Crystal  System  Method  Remark  Gibbs energy of the product complex relative to the separated reactants (25 °C) [kJ/mol]
combined attack of HF and H3O⁺ on a Si(OSiH3)F2-OSiH3 cluster representing SiO2 with Si–O bond rupture in aqueous medium  3 extra explicit H2O, [preassociated etchant] = 1 M, associative mechanism  LC-ωPBE-D3(BJ)/SMD//B3LYP-D4  this method missed its lab check  40.2
Si–C bond cleavage by aqueous NH2O⁻ in the low-k organosilicate cluster model SiF3-CH3  plus 3 explicit H2O, etchant conc. 1 M, proceeding associatively  ωB97M-V/SMD//B3LYP-D4  this method missed its lab check  -146.5
splitting of the silicon model compound Si(OH)F2-SiH3 at the Si-Si bond by HF in water  plus 3 explicit H2O, etchant conc. 1 M, proceeding associatively  ωB97M-V/C-PCM//B3LYP-D4  this method missed its lab check  -79.7
aqueous cleavage of the Si-O bond of SiF3-OSi(CH3)3 (a cluster model of a silylated oxide or low-k film) by HF  plus 3 explicit H2O, etchant conc. 1 M, proceeding associatively  ωB97M-V/C-PCM//B3LYP-D4  this method missed its lab check  29.9